Calculated properties

When Sb-121 Mossbauer data on Mg4Pd15Sb (space group P4/mmm) is calculated with r2SCAN, the Sb IS vs. InSb is 0.20 mm/s, the e²qQ for Sb is -0.61 mm/s, the EFG tensor eigenvalue Vzz for Sb is 1.38 ×10²¹ V/m² and the EFG asymmetry parameter η at the Sb site is 0.00.
When V12NiGe3 (space group Pmmm) is calculated with r2SCAN, the V 3d orbital occupancy per atom is 4.0, the occupied V 3d band centre relative to EF is -1.64 eV, the Ni 3d orbital occupancy per atom is 8.7, the occupied Ni 3d band centre relative to EF is -2.69 eV, the Ge 4s orbital occupancy per atom is 1.3 and the occupied Ge 4s band centre relative to EF is -9.75 eV.
When CaLa5Y4 (space group P4/mmm) is calculated with r2SCAN, the K0 is 29 GPa.
When C20H13ClO2S (space group P-1) is calculated with r2SCAN+rVV10, the mean atoms-in-molecules (AIM) basin volume for C is 10.8 Å³, the mean atoms-in-molecules (AIM) basin volume for H is 6.4 Å³, the mean atoms-in-molecules (AIM) basin volume for O is 16.4 Å³, the mean atoms-in-molecules (AIM) basin volume for S is 15.0 Å³ and the mean atoms-in-molecules (AIM) basin volume for Cl is 30.5 Å³.
We ran r2SCAN+rVV10 on Tl3Ba2UTe6 (space group C2/m) and found that its highest spin moment in any atom-centred sphere is 1.75 μB.
We ran r2SCAN on Cu3Si (space group P63/mmc) (remark: metallic, and in good metals electrons carry most of the heat) and found that its electronic part of the thermal conductivity at room temperature derived from the electrical resistivity via the W–F law is 120 W/(m K), its Pugh's ratio B/G is 2.65, its longitudinal speed of sound is 5.64 km/s, its shear sound velocity is 2.82 km/s, its vm is 3.17 km/s, its ΘD is 416 K and its κ_min is 1.2 W/(m K).
We ran r2SCAN on Hf2Ni3Al (space group P63/mmc) and found that its Ni quadrupolar coupling constant CQ (absolute value) is 0.719 MHz, its frequency of the uppermost Ni NQR line is 0.368 MHz, its EFG tensor eigenvalue Vzz for Al is -0.41 ×10²¹ V/m², its EFG asymmetry parameter η at the Al site is 0.00, its Al quadrupolar coupling constant CQ (absolute value) is 1.44 MHz and its frequency of the uppermost Al NQR line is 0.432 MHz.
When Ra2EuB6O12 (space group R-3) is calculated with r2SCAN, the free-carrier plasma frequency is 0.33 eV, the square root of the mean-square Fermi velocity is 1.39 ×10⁵ m/s, the smallest principal plasma frequency is 0.31 eV, the maximum Drude plasma frequency is 0.38 eV, the ρ × λ (best axis) is 965 ×10⁻¹⁶ Ω m² and the current spin polarization is 61 %.